Sn3CuZr5 (P63/mcm); r2SCAN; current spin polarisation (positive for majority spin): 0.00 %; minimum plasma energy ħω_p over all directions: 1.83 eV; max. eigenvalue of the ωp tensor: 3.62 eV; ρλ: 21.0 10⁻¹⁶ Ω m²; ρ0λ along the optimal transport axis: 11.1 10⁻¹⁶ Ω m²; resistivity scaling figure of merit ρ0 × λ (worst axis): 37.8 10⁻¹⁶ Ω m²
SrLaSn6 (R-3m); r2SCAN; current spin polarisation (positive for majority spin): 0.00 %; minimum plasma energy ħω_p over all directions: 3.57 eV; max. eigenvalue of the ωp tensor: 5.63 eV; ρλ: 18.0 10⁻¹⁶ Ω m²; ρ0λ along the optimal transport axis: 12.2 10⁻¹⁶ Ω m²; resistivity scaling figure of merit ρ0 × λ (worst axis): 23.6 10⁻¹⁶ Ω m²
Ti2LiS4 (C2/m); r2SCAN+rVV10; current spin polarisation (positive for majority spin): 0.00 %; root-mean-square Fermi speed ⟨v_F²⟩^(1/2): 3.80 10⁵ m/s; minimum plasma energy ħω_p over all directions: 1.16 eV; ρλ: 21.3 10⁻¹⁶ Ω m²; ρ0λ along the optimal transport axis: 13.8 10⁻¹⁶ Ω m²; resistivity scaling figure of merit ρ0 × λ (worst axis): 134.4 10⁻¹⁶ Ω m²
1T-TiTe2; r2SCAN+rVV10; current spin polarisation (positive for majority spin): 0.00 %; root-mean-square Fermi speed ⟨v_F²⟩^(1/2): 4.26 10⁵ m/s; minimum plasma energy ħω_p over all directions: 1.87 eV; ρλ: 30.6 10⁻¹⁶ Ω m²; ρ0λ along the optimal transport axis: 24.4 10⁻¹⁶ Ω m²; resistivity scaling figure of merit ρ0 × λ (worst axis): 62.9 10⁻¹⁶ Ω m²